triclinic Cs2H3AsSeO8 in #2 / r2SCAN meta-GGA / distance to the next valence band 0.00 eV